Computed values

* LiMn6Ge4Bi2 in P6/mmm: r2SCAN mass density 7.26 g/cc, cohesive energy E_c 3.14 eV per atom, Fermi-level density of states 0.54 per eV per atom
* Fe2OSe in No. 123: r²SCAN+rVV10 magnetic moment 0.00 μB per atom